DFT results

## Mo3P4 [P63/mmc]
DFT-r2SCAN results
density: 6.61 g/cm³
energy above competing phases: 123 meV/atom
cohesive energy: 4.87 eV/atom
states at Fermi level: 0.33 per eV per atom